Computed values

r2SCAN meta-GGA predicts that CoNi8 (No. 139) has a site magnetic moment (max.) of 2.07 μ_B, a net magnetization of 0.96 T, an absolute spin polarisation at the Fermi level of 68 % and a lowest energy among non-FM spin configurations, referenced to FM of 70 meV per magnetic atom. r2SCAN meta-GGA predicts that Co5Ni7 (Cmmm) has a site magnetic moment (max.) of 2.03 μ_B, a net magnetization of 1.31 T, an absolute spin polarisation at the Fermi level of 67 % and a lowest energy among non-FM spin configurations, referenced to FM of 73 meV per magnetic atom. r²SCAN+U gives PtVO4 (No. 109) a site magnetic moment (max.) of 0.88 μ_B, a net magnetization of 0.00 T and a lowest energy among non-FM spin configurations, referenced to FM of -4 meV per magnetic atom. r²SCAN+U predicts that Ni9O10 (No. 2) has a site magnetic moment (max.) of 1.66 μ_B, a net magnetization of 0.00 T and a lowest energy among non-FM spin configurations, referenced to FM of -69 meV per magnetic atom. r2SCAN meta-GGA predicts that Nb2VB6 (No. 166) has a site magnetic moment (max.) of 1.04 μ_B, a net magnetization of 0.00 T, an absolute spin polarisation at the Fermi level of 0.00 % and a lowest energy among non-FM spin configurations, referenced to FM of -36.9 meV per magnetic atom. r2SCAN meta-GGA gives Mn2Ni8Ga3Al2Si (No. 99) a site magnetic moment (max.) of 3.69 μ_B, a net magnetization of 0.54 T, an absolute spin polarisation at the Fermi level of 18 % and a lowest energy among non-FM spin configurations, referenced to FM of 7 meV per magnetic atom. GGA-PBEsol gives CrHf2Ge2TaN8 (No. 17) a site magnetic moment (max.) of 1.91 μ_B, a net magnetization of 0.00 T, an absolute spin polarisation at the Fermi level of 0.00 % and a lowest energy among non-FM spin configurations, referenced to FM of -13 meV per magnetic atom. r²SCAN+U gives Hf2MoO6 (No. 60) (remark: the magnetic order is undecided) a site magnetic moment (max.) of 1.13 μ_B, a net magnetization of 0.21 T and a lowest energy among non-FM spin configurations, referenced to FM of 0.0 meV per magnetic atom.